compound; symmetry; functional; direction-averaged hole mass [m₀]
monoclinic magnesium sesquicarbide; #12; r2SCAN, averaged at 300 K, over all directions; 1.24
orthorhombic Ga3AlO6; #33; r2SCAN+rVV10, averaged at 300 K; 4.79
trigonal Cs2PrTe2I; #164; r2SCAN+rVV10, without spin-orbit coupling, averaged at 300 K, over all directions; 0.74
orthorhombic gallium orthoarsenate; #20; r2SCAN+rVV10, averaged at 300 K; 4.84
IrSiS; P21/c; r2SCAN, without spin-orbit coupling, averaged at 300 K, over all directions; 0.42
orthorhombic AgAl3AsPS2; #26; r2SCAN, without spin-orbit coupling, averaged at 300 K, over all directions; 0.82
rhombohedral lithium antimonate; #161; r2SCAN+rVV10, averaged at 300 K; 2.78
rhombohedral sodium niobium oxide; #161; r2SCAN+rVV10, averaged at 300 K; 3.96
triclinic Be4GeSi3N8; #1; r2SCAN, averaged at 300 K, over all directions; 1.68